At the PBEsol on rescaled r2SCAN geometries level, the Mg_Ru-C_i pair in hexagonal Ru (ruthenium metal) in No. 194 (2.11 Å pair in a 96-site cell, 4 host atoms common to both first shells, C–Ru coordination number 5) (remark: not checked against measurements; the interaction reaches far, so further shells and periodic images may matter) shows a binding energy (positive for attraction) of 0.321 eV. At the r2SCAN level, the Ni-S complex formed by replacing two Cu atoms with one Ni and one S in cubic Cu (copper) in No. 225 (108-site supercell, pair separation 2.21 Å, lattice-site separation 2.53 Å, 4 common host neighbors) (remark: this method missed its lab check on indium's pairs in Cu and Ag) shows a binding energy (positive for attraction) of 0.124 eV.